DFT results

| formula | space group | theory | minimum optical phonon frequency ω_min at the Γ point (imaginary modes negative) [cm-1] |
|---|---|---|---|
| Au2 In4 Pb1 | I4mm | PET-OMAD-S (machine-learned potential) | 12.26 |
| S2 Se2 Sn1 Zr1 | P-3m1 | PET-OMat-S+D3(BJ) (machine-learned potential) | 18.21 |